Simulation summary

Al(N(CH3)2)2I adsorbed on Al/Cu-terminated θ-CuAl2(101); RPBE//rev-vdW-DF2 (remark: the same calculation in rev-vdW-DF2 missed its lab check); adsorption energy (negative values indicate binding): -0.89 eV; formation energy w.r.t. Al(s) + CH₄(g) + NH₃(g) + HI(g) + H₂(g): 2.40 eV
an O vacancy near the interface of Al2O3 on As-terminated GaAs(001), 2.2 Å into the amorphous Al2O3 from interface 1, the upper As-terminated (001) face of GaAs against Al2O3, at a site bonded to 4 Al; r²SCAN (remark: one site in one model; shallow levels aren't counted; a nearby site is lower; a lower state of another sort isn't counted; includes a wider rearrangement of the stack; a lower structure may be missing); stable charge state at the VBM of GaAs: 2 e; stable charge state at the CBM of GaAs: 0.00 e
monoclinic Ga₂O₃, Be_Ga–Fe_Ga, in its lowest form at each charge; r²SCAN (remark: not checked against measurements); V_rel (q = -1, EF = VBM): -5.2 Å³; defect relaxation volume in charge state -1 at EF = E_CBM: -12.5 Å³
a-In–Ga–Zn–O with cation ratio In:Ga:Zn = 3:1:1, O atom (bonded to 2 In and 1 Ga; to 1 In and 1 Ga without the defect; 3.54 Å from the defect) at an O vacancy holding two H (charge 0; as two H on metals; the missing O was bonded to 1 In and 2 Ga; nearest metals Ga at 2.0 Å, Ga at 2.2 Å, In at 2.7 Å, In at 3.4 Å and In at 3.6 Å); HSE06 on r²SCAN geometries (remark: such values missed their lab check; a learned potential made the glass); ¹⁷O quadrupolar coupling constant C_Q: 5.94 MHz
first-formed intermediate in the aqueous reaction of HF₂⁻ with the Ta₂O₅ model cluster TaO(OH)₂-OTaO(OH)₂ that breaks the tantalum–oxygen bond, 6 further explicit waters, etchant at 1 mol/L, a path on which the metal first binds the new group; at this point: with the bond whole and a new group other than water on the metal; ωB97M-V/SMD//B3LYP-D4; Wiberg bond order (WBO) of the tantalum–oxygen bond to the leaving group: 0.85; net atomic charge of the tantalum centre from intrinsic atomic orbitals: 2.01 e; net atomic charge of the leaving O from IAO population analysis: -0.81 e; WBI(Ta–F, new bond): 0.52
amorphous Ga-Zn-O with Ga:Zn = 1:5, Zn atom (neighbours O at 1.86 and 1.94 Å; H at 1.65 Å; nearest metal Ga at 2.68 Å; 1.58 Å from the defect) at an O vacancy holding one H (charge 0; as H on metal; the missing O was bonded to 1 Ga and 3 Zn; nearest metals Zn at 1.6 Å, Ga at 1.9 Å, Zn at 2.3 Å, Zn at 2.3 Å and Ga at 3.2 Å); r²SCAN (remark: not checked against measurements; a learned potential made the glass; it may ionize in a larger cell; the isotropic part lacks core polarization; this form is never the stable one in HSE06); A_iso(⁶⁷Zn): -37.2 MHz; ⁶⁷Zn HFC tensor principal value of least magnitude: -30.5 MHz; ⁶⁷Zn hyperfine tensor eigenvalue of second-largest magnitude: -35.8 MHz; principal value of A(⁶⁷Zn) with the largest magnitude: -45.5 MHz
a-In–Ga–Zn–O with cation ratio In:Ga:Zn = 10:1:1, O atom (bonded to 4 In; 3.77 Å from the defect) at an O vacancy with one H 2.5 Å away (charge -1; as H on metal; the missing O was bonded to 2 In and 1 Ga; the metals nearest to the vacant site are In at 1.4 Å, Ga at 1.6 Å, In at 2.2 Å, In at 3.2 Å and In at 3.5 Å); r²SCAN (remark: not checked against measurements; a learned potential made the glass; metals trap two of the electrons, and in HSE06 such forms are almost never as stable as charge +1; without the cell's charged background, about 0.2 eV higher per unit of positive charge; with the core hole its sign may differ); initial-state oxygen 1s core-electron binding energy minus its mean value in the film without defects: 0.06 eV; change in the atom's initial-state O 1s binding energy on introducing the defect: 0.07 eV
2H-AlN, Li_Al–Y_Al, in its lowest form at each charge; r²SCAN (remark: not checked against measurements); V_rel (q = -1, EF = VBM): 14.2 Å³; defect relaxation volume in charge state -1 at EF = E_CBM: 7.4 Å³; dΔE_f/dε for (001) in-plane biaxial strain (positive in tension), q = -1, εF = 0 at the VBM: -542 meV/%; rate of change of the formation energy with uniaxial-stress tensile strain along [100], q = -1, Fermi energy at the valence band edge, lowest value over orientations: -198 meV/%; formation energy change per unit tensile strain under [100] uniaxial stress, highest value over orientations, q = -1, EF at the valence band maximum: -185 meV/%